DFT results

cubic Ta3Re3N (space group Fd-3m) by DFT-r2SCAN → shear modulus 97 GPa, Young's modulus 263 GPa
tetragonal Er8Os5Cu3 (space group P4/mmm) by DFT-r2SCAN → shear modulus 57 GPa, Young's modulus 147 GPa